Simulation summary

formula & space group & functional & remark & ZrO2–HfO2 mixing energy (P4/nbm endmembers as reference) [meV/atom] \\
\hline
Zr3HfO8 & No. 89 & TM & doubtful: it includes the strain energy of another functional's geometry & 1.956 \\